Relaxed structures from a DFT study of interstitial Ge near the interface of HfO2/SiO2 on Si0.75Ge0.25(001) strained to Si

They can include metastable forms and reference structures, such as a clean host or a free molecule. Learned potentials proposed many of the starting structures, and made any amorphous part.

A periodic cell (Ge23H4Hf33O130Si100, charge +1, net moment 1 μB), relaxed in r2SCAN:
290
Lattice="10.8885 0 0 0 10.8885 0 1.0626 -0.3853 38.1647" pbc="T T T"
O 2.799 2.796 0.106
Si 4.025 3.872 0.214
Si 2.121 7.126 0.241
O 8.263 8.192 0.151
Si 9.446 9.31 0.176
Si 1.561 1.763 0.32
Si 4.107 9.484 0.296
Si 7.143 7.044 0.369
Si 7.398 1.722 0.5
Si 9.027 3.467 0.503
Ge 10.555 5.789 0.66
Si 0.26 8.21 1.448
Ge 2.798 0.084 1.555
Si 5.623 2.761 1.622
Si 3.074 5.529 1.635
Ge 5.56 8.215 1.65
Si 8.494 0.041 1.653
Ge 8.172 5.396 1.709
Ge 10.92 2.751 1.773
Si 4.271 1.369 2.976
Ge 1.561 4.207 2.992
Si 9.835 6.774 2.987
Si 1.538 9.513 3.001
Ge 7.011 9.611 2.989
Si 4.343 6.801 3.121
Si 9.754 1.272 3.189
Si 6.901 4.027 3.175
Si 5.608 0.033 4.393
Ge 2.922 2.727 4.384
Si 2.921 8.177 4.394
Ge 8.381 8.156 4.355
Si 8.36 2.685 4.461
Si 0.22 5.481 4.46
Si 5.65 5.457 4.523
Si 0.254 10.829 4.482
Si 1.586 1.348 5.821
Si 6.97 1.351 5.777
Si 4.26 4.091 5.802
Si 9.741 4.079 5.803
Si 1.572 6.838 5.78
Si 7.047 6.8 5.836
Si 4.288 9.535 5.787
Si 9.751 9.494 5.785
Ge 8.355 -0.021 7.146
Si 2.965 0.025 7.182
Si 0.211 2.711 7.177
Ge 5.612 2.707 7.164
Ge 2.913 5.467 7.181
Si 8.415 5.453 7.19
Ge 11.073 8.129 7.191
Si 5.663 8.178 7.174
Si 9.738 1.347 8.538
Si 4.293 1.355 8.6
Si 1.549 4.085 8.561
Ge 7.003 4.102 8.559
Si 4.325 6.803 8.559
Si 9.726 6.782 8.616
Si 7.012 9.514 8.575
Ge 1.574 9.55 8.559
Si 5.693 0.011 9.942
Si 11.039 -0.017 9.925
Si 2.951 2.776 9.916
Ge 8.361 2.678 9.962
Si 11.099 5.427 9.96
Si 5.637 5.452 9.96
Ge 2.968 8.158 9.968
Si 8.363 8.165 9.958
Si 1.555 1.378 11.145
Si 9.705 4.093 11.296
Si 1.565 6.786 11.336
Si 6.988 6.812 11.304
Si 4.377 9.546 11.299
Si 7.002 1.323 11.408
Si 4.312 4.095 11.37
Si 9.698 9.525 11.366
Ge 2.961 0.089 12.52
Ge 11.058 2.64 12.558
Si 2.978 5.515 12.714
Ge 8.337 5.455 12.706
Si 11.1 8.16 12.69
Si 8.337 -0.043 12.81
Si 5.663 2.712 12.774
Ge 5.684 8.174 12.761
Ge 1.564 4.054 13.894
Si 1.647 9.576 13.884
Si 4.289 1.311 14.089
Si 9.769 1.299 14.076
Si 9.747 6.83 14.088
Si 6.985 4.083 14.172
Si 4.236 6.894 14.194
Ge 7.035 9.505 14.362
Si 2.641 2.485 15.241
Si 10.923 5.194 15.245
Si 0.545 0.154 15.31
Si 8.713 2.948 15.332
Si 3.256 8.748 15.366
Si 5.053 10.397 15.415
Si 5.836 5.739 15.457
Si 8.255 7.814 15.635
O 1.569 1.355 15.743
O 9.82 4.082 15.801
O 7.065 6.729 15.884
H 0.809 5.805 16.345
O 3.066 3.293 16.578
O 8.175 2.171 16.662
O 11.185 10.219 16.709
H 5.296 -0.057 16.82
O 2.468 8.623 16.828
O 5.105 5.398 16.871
O 8.901 8.059 17.124
Si 1.271 9.339 17.689
O 6.475 3.542 18.029
Si 2.593 3.363 18.126
O 10.029 5.887 18.149
Si 7.855 2.702 18.161
O 1.067 3.955 18.228
Si 5.312 4.638 18.277
Si 9.784 7.474 18.367
O 11.217 8.225 18.385
O 9.225 3.448 18.65
O 2.686 1.88 18.733
O 3.826 4.202 18.795
Si 10.502 4.47 18.807
O 1.96 10.246 18.835
O 7.435 1.488 19.115
O 5.95 5.564 19.441
Si 2.065 0.74 19.68
O 8.997 7.715 19.789
O 0.563 1.264 20.036
O 6.664 10.056 20.128
Si 7.527 0.532 20.402
O 10.728 4.723 20.375
O 9.125 0.246 20.58
O 2.926 0.554 21.027
Si 6.386 5.176 20.957
Si 10.386 1.02 21.201
O 7.83 4.519 21.225
Si 9.194 7.978 21.382
Hf 5.996 8.787 21.461
O 5.283 4.142 21.582
O 6.381 6.648 21.66
O 10.365 8.943 21.73
O 7.074 1.199 21.793
O 3.25 5.742 21.811
O 10.026 2.404 22.045
Hf 9.713 4.451 21.981
O 4.145 8.217 22.036
O 9.322 6.568 22.236
O 7.853 8.559 22.207
O 2.848 3.127 22.312
Si 3.887 4.349 22.338
O 1.546 7.682 22.297
O 11.04 0.268 22.482
Si 3.009 7.169 22.518
O 5.388 10.265 22.721
Hf 3.144 1.02 22.937
O 11.289 4.803 23.293
Hf 0.69 9.221 23.269
O 2.58 9.941 23.438
Hf 7.577 6.624 23.483
Hf 6.574 0.838 23.679
O 4.9 1.947 23.728
O 1.586 1.802 23.882
O 3.838 4.583 23.997
O 6.465 4.994 23.968
Hf 10.43 1.528 24.1
O 8.856 4.851 24.099
O 8.404 1.971 24.152
O 3.341 7.19 24.194
O 5.875 7.601 24.189
Hf 1.842 3.816 24.317
Hf 4.434 9.178 24.268
O 11.458 7.816 24.805
Hf 10.427 6.02 24.877
O 8.727 7.441 24.934
O 10.631 10.591 24.878
O 6.214 10.135 25.035
Hf 5.033 5.91 25.129
O 3.71 0.329 25.2
Hf 7.501 3.594 25.158
O 10.993 3.063 25.402
O 1.375 5.467 25.614
O 6.576 1.659 25.692
Hf 4.536 2.192 25.86
O 2.71 3.001 26.047
O 5.584 4 26.082
Hf 2.15 7.306 26.152
O 3.709 8.761 26.173
O 6.695 6.261 26.47
O 3.754 6.012 26.656
O 8.6 9.758 26.666
O 9.785 5.982 26.755
Hf 6.818 -0.254 26.894
Hf 8.294 7.574 26.924
Hf 10.517 10.411 26.928
O 1.448 0.767 26.997
O 1.273 9.109 27.011
Hf 3.015 10.467 27.038
O 7.991 3.744 27.054
O 9.918 1.443 27.176
Hf 0.932 2.707 27.295
O 4.68 0.887 27.497
O 6.49 8.805 27.693
Hf 6.503 4.905 28.034
O 1.932 6.889 28.216
O 9.969 7.931 28.166
O 7.258 1.121 28.335
O 10.382 3.901 28.352
Hf 8.869 2.482 28.517
O 2.232 3.779 28.468
O 4.895 3.663 28.606
Hf 3.372 5.46 28.633
O 8.019 6.156 28.696
Hf 9.951 5.844 28.889
O 5.217 6.38 28.993
O 2.761 9.708 29.002
O 10.611 10.322 29.018
Hf 0.828 8.502 29.115
Hf 5.59 1.87 29.34
O 0.914 1.856 29.5
O 7.288 3.453 29.548
Hf 5.766 8.318 29.517
O 5.399 10.472 29.796
O 3.722 1.498 30.046
Hf 2.347 2.957 30.344
O 11.058 6.931 30.266
O 9.263 1.864 30.421
O 2.893 5.105 30.527
O 7.384 8.198 30.501
Hf 3.594 10.354 30.647
Hf 10.889 0.479 30.724
O 9.529 4.647 30.897
O 4.396 8.458 31.016
O 0.921 9.354 31.028
O 5.847 2.484 31.389
Hf 7.921 3.226 31.528
O 1.94 0.853 31.749
O 1.05 3.678 31.809
Si 10.57 4.491 32.111
Si 7.707 8.403 32.068
O 3.499 3.376 32.217
O 7.069 4.914 32.213
Hf 11.159 7.856 32.266
O 9.877 0.08 32.428
O 2.389 7.204 32.395
O 9.166 7.848 32.358
O 7.449 9.951 32.441
Hf 2.506 5.178 32.589
Si 4.827 2.594 32.658
O 7.807 1.704 32.794
O 11.226 5.804 32.777
O 3.216 9.834 32.831
O 6.496 7.584 32.884
Si 8.401 0.236 33.058
Si 2.745 0.468 33.129
O 4.253 1.121 33.059
O 4.722 5.936 33.078
Hf 4.065 7.949 33.057
O 9.755 3.578 33.223
Si 6.371 5.932 33.215
O 5.43 3.317 33.998
O 11.217 8.698 34.077
O 1.917 0.767 34.453
O 2.447 5.202 34.566
O 7.191 5.836 34.632
O 8.246 0.035 34.686
Si 9.965 3.412 34.871
O 3.437 7.642 34.938
O 11.498 2.879 35.227
O 8.788 2.469 35.428
O 9.286 7.441 35.399
O 3.475 2.532 35.497
Si 5.102 2.783 35.513
O 9.621 4.881 35.45
Si 10.778 8.122 35.502
Si 1.944 1.946 35.568
Si 8.485 6.048 35.591
Si 2.48 6.474 35.55
Si 7.787 1.208 35.689
O 6.179 1.551 35.658
O 11.864 6.988 35.91
O 5.436 3.767 36.783
O 10.798 9.208 36.754
O 1.836 1.259 37.04
O 2.96 5.918 37.02
O 7.844 6.007 37.093
O 8.081 0.717 37.202
H 10.546 3.462 37.317
H 5.872 9.707 37.304
O 4.094 7.992 37.913

A periodic cell (Ge23H4Hf33O130Si100, charge +2), relaxed in r2SCAN:
290
Lattice="10.8885 0 0 0 10.8885 0 1.0626 -0.3853 38.1647" pbc="T T T"
O 2.792 2.84 0.136
Si 4.049 3.884 0.196
Si 2.09 7.133 0.228
O 8.355 8.115 0.166
Si 9.494 9.276 0.172
Si 1.614 1.739 0.296
Si 4.139 9.452 0.261
Si 7.201 7.006 0.366
Si 7.41 1.698 0.491
Si 9.05 3.467 0.472
Ge 10.886 5.28 1.033
Ge 2.854 0.073 1.532
Si 0.295 8.198 1.482
Si 8.515 0.018 1.644
Si 5.647 2.781 1.608
Si 3.11 5.548 1.616
Ge 5.598 8.193 1.626
Ge 8.245 5.389 1.744
Ge 0.063 2.653 1.788
Si 4.289 1.388 2.954
Ge 1.59 4.236 3.02
Si 9.828 6.856 2.997
Si 1.549 9.553 2.983
Ge 7.008 9.62 2.986
Si 4.341 6.837 3.122
Si 9.702 1.272 3.226
Si 6.903 4.049 3.164
Si 5.607 0.055 4.389
Ge 2.945 2.709 4.411
Si 2.92 8.221 4.388
Ge 8.362 8.183 4.392
Si 0.259 -0.042 4.479
Si 8.332 2.715 4.477
Si 0.202 5.533 4.463
Si 5.649 5.482 4.512
Si 1.569 1.362 5.834
Si 6.965 1.36 5.786
Si 4.262 4.123 5.801
Si 9.735 4.103 5.801
Si 1.585 6.87 5.778
Si 9.753 9.519 5.795
Si 4.291 9.559 5.789
Si 7.029 6.816 5.851
Si 2.967 0.042 7.188
Ge 8.359 -0.001 7.157
Si 0.204 2.741 7.183
Ge 5.603 2.716 7.167
Ge 2.91 5.492 7.186
Si 8.408 5.474 7.194
Ge 11.07 8.144 7.195
Si 5.655 8.199 7.184
Si 9.73 1.376 8.547
Si 4.281 1.377 8.609
Si 1.542 4.111 8.565
Ge 6.991 4.124 8.559
Si 4.317 6.829 8.57
Si 9.716 6.803 8.621
Si 7.007 9.536 8.58
Ge 1.565 9.571 8.561
Si 5.686 0.031 9.946
Si 11.029 0.005 9.93
Si 2.942 2.8 9.922
Ge 8.349 2.7 9.969
Si 5.63 5.475 9.968
Si 11.09 5.45 9.965
Ge 2.958 8.18 9.977
Si 8.355 8.187 9.965
Si 1.548 1.398 11.148
Si 9.695 4.117 11.302
Si 1.554 6.808 11.342
Si 6.984 6.832 11.312
Si 4.371 9.566 11.305
Si 6.992 1.342 11.415
Si 4.305 4.117 11.377
Si 9.689 9.546 11.371
Ge 2.955 0.11 12.526
Ge 11.046 2.655 12.562
Si 2.969 5.536 12.719
Ge 8.331 5.475 12.719
Si 11.09 8.18 12.697
Si 8.326 -0.026 12.816
Si 5.654 2.732 12.781
Ge 5.676 8.192 12.769
Ge 1.552 4.073 13.894
Si 1.642 9.595 13.884
Si 4.281 1.331 14.096
Si 9.759 1.315 14.079
Si 9.741 6.851 14.097
Si 6.976 4.1 14.179
Si 4.226 6.912 14.199
Ge 7.025 9.524 14.37
Si 2.629 2.505 15.247
Si 0.535 0.168 15.315
Si 8.703 2.962 15.341
Si 10.917 5.212 15.256
Si 3.246 8.767 15.372
Si 5.045 10.418 15.424
Si 5.825 5.754 15.467
Si 8.247 7.832 15.647
O 1.557 1.372 15.735
O 9.812 4.098 15.795
O 7.055 6.747 15.874
H 0.809 5.821 16.35
O 3.051 3.316 16.578
O 8.167 2.178 16.662
O 11.175 10.228 16.704
H 5.292 -0.034 16.826
O 2.453 8.632 16.823
O 5.093 5.416 16.875
O 8.89 8.073 17.13
Si 1.26 9.35 17.695
O 6.461 3.549 18.008
Si 2.579 3.377 18.132
O 10.02 5.896 18.14
Si 7.841 2.711 18.165
O 1.053 3.967 18.224
Si 5.303 4.646 18.281
Si 9.774 7.482 18.376
O 11.206 8.235 18.383
O 9.211 3.461 18.641
O 2.675 1.889 18.724
O 3.816 4.214 18.794
Si 10.488 4.481 18.81
O 1.956 10.259 18.827
O 7.417 1.499 19.116
O 5.95 5.566 19.441
Si 2.059 0.752 19.68
O 8.986 7.717 19.792
O 0.557 1.272 20.032
O 6.657 10.06 20.124
Si 7.519 0.535 20.401
O 10.716 4.736 20.374
O 9.118 0.255 20.565
O 2.924 0.561 21.021
Si 6.381 5.179 20.96
Si 10.377 1.025 21.197
O 7.824 4.52 21.222
Si 9.185 7.981 21.388
Hf 5.989 8.792 21.461
O 5.276 4.144 21.579
O 6.376 6.652 21.66
O 10.359 8.946 21.723
O 7.071 1.199 21.794
O 3.244 5.743 21.81
O 10.018 2.408 22.041
Hf 9.704 4.454 21.985
O 4.14 8.217 22.038
O 9.313 6.572 22.239
O 7.845 8.565 22.21
O 2.842 3.128 22.309
Si 3.881 4.35 22.337
O 1.54 7.684 22.293
O 11.03 0.27 22.477
Si 3.002 7.17 22.517
O 5.379 10.269 22.721
Hf 3.139 1.022 22.935
O 11.283 4.806 23.292
Hf 0.684 9.222 23.265
O 2.573 9.944 23.434
Hf 7.568 6.626 23.486
Hf 6.568 0.837 23.681
O 4.893 1.947 23.729
O 1.58 1.802 23.879
O 3.832 4.583 23.997
O 6.459 4.994 23.969
Hf 10.424 1.528 24.096
O 8.849 4.85 24.097
O 8.398 1.972 24.152
O 3.332 7.189 24.194
O 5.867 7.601 24.192
Hf 1.836 3.817 24.315
Hf 4.426 9.178 24.268
O 11.451 7.816 24.803
Hf 10.421 6.021 24.875
O 8.721 7.441 24.936
O 10.626 10.592 24.876
O 6.207 10.133 25.035
Hf 5.025 5.909 25.13
O 3.703 0.327 25.202
Hf 7.495 3.593 25.158
O 10.986 3.063 25.4
O 1.367 5.466 25.614
O 6.569 1.657 25.693
Hf 4.53 2.192 25.859
O 2.703 3.001 26.046
O 5.577 3.999 26.085
Hf 2.142 7.305 26.149
O 3.702 8.76 26.172
O 6.688 6.259 26.472
O 3.747 6.01 26.658
O 8.595 9.755 26.665
O 9.777 5.978 26.754
Hf 6.814 -0.259 26.893
Hf 8.287 7.572 26.923
Hf 10.512 10.41 26.923
O 1.442 0.766 27.001
O 1.265 9.107 27.011
Hf 3.01 10.465 27.037
O 7.983 3.739 27.056
O 9.913 1.442 27.176
Hf 0.924 2.706 27.287
O 4.672 0.887 27.5
O 6.489 8.799 27.698
Hf 6.494 4.901 28.033
O 1.918 6.882 28.216
O 9.962 7.925 28.168
O 7.251 1.114 28.336
O 10.376 3.896 28.355
Hf 8.861 2.478 28.514
O 2.224 3.774 28.469
O 4.886 3.656 28.61
Hf 3.362 5.458 28.63
O 8.012 6.148 28.699
Hf 9.943 5.841 28.882
O 5.207 6.375 28.996
O 2.755 9.697 29.001
O 10.605 10.318 29.018
Hf 0.821 8.498 29.11
Hf 5.581 1.863 29.332
O 0.908 1.851 29.508
Hf 5.763 8.31 29.519
O 7.279 3.446 29.55
O 5.389 10.457 29.794
O 3.718 1.487 30.056
Hf 2.345 2.95 30.339
O 11.046 6.928 30.272
O 9.251 1.855 30.424
O 2.885 5.103 30.53
O 7.378 8.19 30.511
Hf 3.585 10.341 30.645
Hf 10.882 0.473 30.72
O 9.52 4.634 30.904
O 4.394 8.447 31.029
O 0.92 9.348 31.028
O 5.847 2.468 31.39
Hf 7.913 3.216 31.521
O 1.935 0.844 31.758
O 1.05 3.671 31.811
Si 10.568 4.482 32.109
Si 7.701 8.399 32.075
O 3.498 3.371 32.219
O 7.068 4.903 32.227
Hf 11.151 7.847 32.254
O 9.876 0.071 32.431
O 2.382 7.197 32.401
O 9.16 7.847 32.375
O 7.441 9.947 32.451
Hf 2.5 5.17 32.581
Si 4.824 2.584 32.652
O 7.808 1.704 32.813
O 11.219 5.796 32.778
O 3.216 9.827 32.845
O 6.493 7.577 32.897
Si 8.4 0.231 33.055
Si 2.743 0.459 33.131
O 4.248 1.12 33.081
O 4.718 5.928 33.094
Hf 4.056 7.941 33.059
O 9.765 3.564 33.23
Si 6.367 5.926 33.22
O 5.433 3.31 33.993
O 11.224 8.675 34.084
O 1.92 0.762 34.463
O 2.426 5.183 34.571
O 7.186 5.826 34.646
O 8.255 0.029 34.691
Si 9.973 3.407 34.867
O 3.414 7.626 34.951
O 11.502 2.875 35.251
O 9.276 7.439 35.422
O 3.484 2.527 35.52
O 8.803 2.468 35.458
Si 5.109 2.782 35.5
O 9.631 4.876 35.454
Si 2.457 6.455 35.548
Si 10.778 8.106 35.501
Si 1.952 1.946 35.564
Si 8.489 6.036 35.586
Si 7.795 1.208 35.678
O 6.187 1.554 35.675
O 11.845 6.967 35.946
O 5.445 3.774 36.773
O 10.81 9.204 36.758
O 2.937 5.9 37.029
O 1.847 1.263 37.05
O 7.867 5.973 37.107
O 8.086 0.707 37.201
H 10.597 3.508 37.311
H 5.887 9.672 37.258
O 4.091 7.983 37.915

A periodic cell (Ge23H4Hf33O130Si100), relaxed in r2SCAN:
290
Lattice="10.8885 0 0 0 10.8885 0 1.0626 -0.3853 38.1647" pbc="T T T"
O 2.786 2.794 0.093
O 8.154 8.31 0.113
Si 4.004 3.878 0.234
Si 9.406 9.354 0.169
Si 1.539 1.775 0.336
Si 2.077 7.122 0.263
Si 4.065 9.483 0.314
Si 7.127 7.083 0.363
Si 7.378 1.752 0.513
Si 9.003 3.488 0.499
Ge 10.502 5.902 0.677
Si 0.192 8.225 1.402
Ge 2.768 0.088 1.574
Si 5.603 2.77 1.636
Si 3.044 5.535 1.643
Si 8.462 0.069 1.657
Ge 8.15 5.421 1.669
Ge 5.525 8.213 1.653
Ge 10.887 2.778 1.766
Si 4.264 1.359 2.989
Ge 1.545 4.199 2.991
Si 9.875 6.709 2.972
Si 1.495 9.489 2.991
Ge 7.001 9.601 2.984
Si 4.331 6.788 3.128
Si 9.752 1.276 3.186
Si 6.908 4.046 3.168
Ge 8.399 8.122 4.31
Si 5.609 0.016 4.394
Ge 2.913 2.716 4.388
Si 2.904 8.166 4.389
Si 8.358 2.684 4.458
Si 0.225 5.46 4.49
Si 5.645 5.45 4.529
Si 0.242 10.821 4.48
Si 1.583 1.331 5.822
Si 6.973 1.341 5.771
Si 4.26 4.074 5.802
Si 9.743 4.06 5.815
Si 1.578 6.821 5.79
Si 7.057 6.794 5.822
Si 4.282 9.518 5.782
Si 9.741 9.472 5.767
Ge 8.355 -0.04 7.136
Si 2.961 0.009 7.181
Si 0.21 2.688 7.182
Ge 5.614 2.694 7.162
Si 8.415 5.444 7.187
Ge 2.924 5.454 7.185
Ge 11.068 8.117 7.183
Si 5.668 8.164 7.166
Si 9.739 1.323 8.536
Si 4.293 1.341 8.595
Si 1.55 4.071 8.558
Ge 7.007 4.089 8.555
Si 4.336 6.788 8.559
Si 9.727 6.77 8.614
Ge 1.572 9.531 8.556
Si 7.011 9.502 8.57
Si 5.694 -0.002 9.939
Si 11.041 -0.035 9.925
Si 2.952 2.763 9.913
Ge 8.365 2.662 9.957
Si 5.644 5.437 9.96
Si 11.102 5.415 9.957
Ge 2.971 8.141 9.963
Si 8.364 8.154 9.954
Si 1.557 1.364 11.143
Si 9.708 4.078 11.291
Si 1.569 6.773 11.334
Si 6.993 6.799 11.302
Si 4.377 9.532 11.295
Si 7.006 1.31 11.405
Si 4.315 4.082 11.368
Si 9.7 9.51 11.366
Ge 2.963 0.075 12.518
Ge 11.062 2.628 12.556
Ge 8.343 5.443 12.702
Si 2.982 5.502 12.713
Si 11.104 8.147 12.69
Si 8.341 -0.055 12.809
Si 5.667 2.7 12.771
Ge 5.686 8.162 12.757
Ge 1.569 4.041 13.894
Si 1.65 9.565 13.886
Si 4.293 1.3 14.086
Si 9.773 1.289 14.075
Si 9.752 6.816 14.087
Si 6.99 4.072 14.168
Si 4.241 6.882 14.193
Ge 7.038 9.493 14.358
Si 2.646 2.472 15.239
Si 10.927 5.181 15.243
Si 0.55 0.146 15.309
Si 8.718 2.941 15.328
Si 3.262 8.739 15.364
Si 5.059 10.386 15.412
Si 5.844 5.729 15.452
Si 8.258 7.803 15.63
O 1.576 1.344 15.754
O 9.825 4.07 15.811
O 7.071 6.716 15.896
H 0.81 5.791 16.347
O 3.074 3.278 16.581
O 8.177 2.168 16.665
O 11.19 10.215 16.715
H 5.297 -0.07 16.82
O 2.478 8.618 16.835
O 5.113 5.384 16.87
O 8.905 8.052 17.124
Si 1.278 9.333 17.688
Si 2.6 3.354 18.125
O 6.48 3.532 18.051
Si 7.862 2.695 18.161
O 1.074 3.946 18.235
O 10.034 5.881 18.158
Si 5.316 4.632 18.276
Si 9.79 7.471 18.362
O 11.224 8.219 18.389
O 2.693 1.875 18.744
O 9.232 3.44 18.658
O 3.831 4.196 18.798
Si 10.508 4.463 18.807
O 1.962 10.238 18.843
O 7.45 1.476 19.114
O 5.95 5.563 19.443
Si 2.068 0.733 19.683
O 9.004 7.714 19.79
O 0.567 1.259 20.042
O 6.669 10.053 20.134
Si 7.533 0.528 20.405
O 10.734 4.716 20.378
O 9.129 0.24 20.593
O 2.927 0.55 21.035
Si 6.389 5.175 20.956
Si 10.39 1.018 21.208
O 7.834 4.519 21.229
Si 9.2 7.976 21.381
Hf 6.001 8.785 21.465
O 5.286 4.142 21.586
O 6.385 6.647 21.661
O 10.37 8.941 21.735
O 7.076 1.199 21.793
O 3.253 5.743 21.813
Hf 9.719 4.449 21.981
O 4.147 8.217 22.031
O 10.031 2.403 22.051
O 9.328 6.567 22.236
O 7.86 8.557 22.208
O 2.852 3.127 22.316
Si 3.89 4.35 22.341
O 1.549 7.682 22.301
O 11.045 0.268 22.49
Si 3.013 7.171 22.519
O 5.393 10.265 22.724
Hf 3.148 1.021 22.942
O 11.293 4.803 23.296
Hf 0.694 9.221 23.274
O 2.585 9.939 23.442
Hf 7.584 6.624 23.484
Hf 6.578 0.84 23.681
O 4.905 1.949 23.729
O 1.589 1.802 23.885
O 3.841 4.586 23.999
O 6.47 4.996 23.967
Hf 10.435 1.528 24.109
O 8.86 4.852 24.103
O 8.408 1.971 24.153
O 3.348 7.193 24.194
O 5.881 7.605 24.187
Hf 1.845 3.817 24.322
Hf 4.44 9.181 24.273
O 11.462 7.816 24.809
Hf 10.431 6.021 24.882
O 8.732 7.443 24.936
O 10.633 10.589 24.883
O 6.219 10.139 25.038
Hf 5.039 5.912 25.13
O 3.715 0.331 25.198
Hf 7.503 3.596 25.16
O 10.998 3.065 25.407
O 1.381 5.469 25.616
O 6.581 1.662 25.693
Hf 4.542 2.193 25.865
O 2.716 3.001 26.049
O 5.588 4.002 26.079
Hf 2.156 7.308 26.157
O 3.714 8.764 26.175
O 6.701 6.263 26.468
O 3.761 6.015 26.654
O 8.601 9.762 26.669
O 9.791 5.987 26.757
Hf 6.818 -0.248 26.9
Hf 8.299 7.578 26.928
Hf 10.519 10.411 26.937
O 1.451 0.768 26.993
O 1.278 9.112 27.011
Hf 3.017 10.468 27.043
O 7.996 3.749 27.052
O 9.92 1.444 27.177
Hf 0.938 2.708 27.305
O 4.687 0.885 27.495
O 6.488 8.809 27.691
Hf 6.511 4.908 28.038
O 1.946 6.897 28.216
O 9.974 7.939 28.165
O 7.263 1.127 28.336
O 10.388 3.906 28.35
Hf 8.875 2.487 28.522
O 2.239 3.784 28.467
O 4.904 3.666 28.602
Hf 3.381 5.462 28.639
O 8.024 6.165 28.694
Hf 9.956 5.847 28.898
O 5.226 6.383 28.991
O 2.765 9.72 29.003
O 10.616 10.327 29.02
Hf 0.834 8.506 29.12
Hf 5.597 1.876 29.352
O 0.92 1.861 29.493
O 7.297 3.461 29.548
Hf 5.767 8.325 29.52
O 5.408 10.486 29.8
O 3.725 1.508 30.039
Hf 2.35 2.966 30.35
O 11.07 6.932 30.259
O 9.274 1.873 30.418
O 2.899 5.109 30.524
O 7.387 8.21 30.493
Hf 10.897 0.484 30.731
Hf 3.601 10.365 30.653
O 9.539 4.66 30.888
O 4.394 8.466 31.005
O 0.922 9.359 31.027
O 5.848 2.501 31.388
Hf 7.929 3.235 31.538
O 1.944 0.86 31.745
O 1.051 3.684 31.806
Si 10.572 4.5 32.112
Si 7.715 8.406 32.063
O 3.5 3.381 32.214
O 7.072 4.923 32.201
O 9.173 7.843 32.335
Hf 11.168 7.866 32.281
O 9.879 0.093 32.425
O 2.394 7.212 32.396
O 7.461 9.952 32.438
Hf 2.511 5.185 32.6
Si 4.829 2.604 32.664
O 7.803 1.703 32.778
O 11.232 5.811 32.776
O 3.219 9.841 32.822
O 6.499 7.591 32.872
O 4.257 1.123 33.041
Si 8.403 0.241 33.065
Si 2.748 0.474 33.131
O 4.729 5.942 33.061
Hf 4.073 7.954 33.065
O 9.745 3.586 33.211
Si 6.377 5.937 33.212
O 5.426 3.328 34.002
O 11.2 8.738 34.061
O 1.919 0.77 34.45
O 2.47 5.213 34.562
O 7.198 5.844 34.62
O 8.241 0.044 34.686
Si 9.961 3.417 34.873
O 3.463 7.643 34.93
O 11.496 2.88 35.201
O 8.776 2.475 35.407
O 9.62 4.89 35.431
O 9.293 7.45 35.366
O 3.469 2.537 35.478
Si 5.096 2.791 35.525
Si 10.776 8.146 35.494
O 6.171 1.555 35.643
Si 1.94 1.95 35.574
Si 8.491 6.062 35.591
Si 2.494 6.484 35.559
Si 7.779 1.215 35.7
O 11.878 7.015 35.846
O 10.791 9.225 36.737
O 5.428 3.768 36.793
O 1.83 1.262 37.037
O 2.954 5.928 37.019
O 7.843 6.034 37.079
O 8.068 0.732 37.207
H 10.528 3.445 37.306
H 5.832 9.699 37.317
O 4.044 8 37.927
